## tetragonal lanthanum carbide, (110) face, 14.0 Å thick
DFT (r2SCAN) results
surface formation energy: 0.66 J/m2

## CoNiAl2 [P2_1], (001) face, 4.6 Å thick
DFT (r2SCAN) results
surface formation energy: 2.10 J/m2

## alpha-chromium metal, (001) face, 10.0 Å thick
DFT-PBE results
remark: doubtful
surface formation energy: 3.65 J/m2
measured: Cr (Im-3m): mean surface energy 2.3 J/m² (solid at melting point)

## AuGaTe2 [P3m1], (11-20) face, 8.8 Å thick
DFT-PBEsol results
remark: doubtful: it includes the strain energy of another functional's geometry
surface formation energy: 0.01 J/m2

## WMoC [P2_1/c], (001) face, 12.1 Å thick
DFT (LDA) results
remark: doubtful: it includes the strain energy of another functional's geometry
surface formation energy: 3.74 J/m2

## HfZrSi2 [Pmc2_1], (010) face, 10.5 Å thick
DFT (LDA) results
remark: doubtful: it includes the strain energy of another functional's geometry
surface formation energy: 2.64 J/m2

## alpha-quartz germanium oxide [P3_121], (0001) face, 11.2 Å thick
DFT-PBE results
remark: doubtful: it includes the strain energy of another functional's geometry
surface formation energy: 1.05 J/m2

## Ag2NiSn [Pmn2_1], (100) face, 9.1 Å thick
DFT (r2SCAN) results
remark: doubtful: it includes the strain energy of another functional's geometry
surface formation energy: 0.79 J/m2

## NiAs-type nickel monotelluride, (10-10) face, 10.3 Å thick
DFT (LDA) results
remark: doubtful: it includes the strain energy of another functional's geometry
surface formation energy: 0.82 J/m2

## InGaAlN3 [P2_1], (100) face, 9.8 Å thick
revPBE+D3(BJ) results
remark: doubtful: it includes the strain energy of another functional's geometry
surface formation energy: 2.14 J/m2

## GeSb2Se4 [R-3m], (11-20) face, 5.7 Å thick
PET-OMAD-S (machine-learned potential) results
remark: doubtful: the cell's symmetry or starting geometry may have kept it from a lower structure
surface formation energy: 0.25 J/m2

## VMo4 [Fmmm], (010) face, 4.4 Å thick
vdW-DF-cx results
remark: doubtful: it includes the strain energy of another functional's geometry
surface formation energy: 3.30 J/m2